{"compound": "As on Ga's site with added H near the interface of Al2O3 on cation-terminated In0.5Ga0.5As(001)", "system": "0.6 Å into the In0.5Ga0.5As from interface 1, the upper cation-terminated (001) face of In0.5Ga0.5As against Al2O3", "method": "TASK", "remark": "one site in one model; a metastable level in HSE06; the passivant doesn't stay bonded at the defect; the same calculation in HSE06 missed its lab check", "transition level above valence band of In0.5Ga0.5As (+3/+2) [eV]": 0.07}
{"compound": "an As vacancy near the interface of pseudomorphic In0.5Al0.5As on In0.5Ga0.5As(001)", "system": "8.1 Å into the In0.5Al0.5As from interface 2, at a site bonded to 2 Al + 2 In", "method": "HSE06", "remark": "one site in one model; one charge is only metastable; includes a wider rearrangement of the stack; this method missed its lab check", "transition level above valence band of In0.5Ga0.5As (-1/-2) [eV]": 1.30, "transition level below conduction band of In0.5Ga0.5As (-1/-2) [eV]": -0.79, "transition level above valence band of In0.5Al0.5As (-1/-2) [eV]": 1.53, "transition level below conduction band of In0.5Al0.5As (-1/-2) [eV]": -0.20}
{"compound": "In vacancy near the interface of pseudomorphic In0.5Ga0.5As on InP(001)", "system": "6.7 Å from the interface 1 plane, in InP, coordinated to 4 P", "method": "r2SCAN", "remark": "one site in one model; a metastable level in HSE06; the defect moves or rebonds away from this site; not converged with the cell's size; the same calculation in HSE06 missed its lab check", "transition level above valence band of In0.5Ga0.5As (-1/-2) [eV]": 0.06}